According to PET-MAD-S 1.6 (machine-learned potential), Al₅N₂As₃ in Imm2, no. 44 has a ΔHf of -0.74 eV atom⁻¹. At the PBEsol level, Sr₂NbO₄ in I4/mmm, no. 139 shows a min. optical phonon freq. at Γ (imag. as negative) of 88.01 1/cm. At the PBEsol level, Ga₅P₄As in R3m, no. 160 (in the unit cell of Ga₅P₄Sb) shows a min. optical phonon freq. at Γ (imag. as negative) of 51.72 1/cm. According to r2SCAN, Ba₃SrGa₄Si₄ in P6̄m2, no. 187 (uniaxial ε_[0001] = -2.25%, ε⊥ = 0) (remark: without LO-TO splitting) has a highest-frequency Γ mode without LO–TO splitting of 356 1/cm.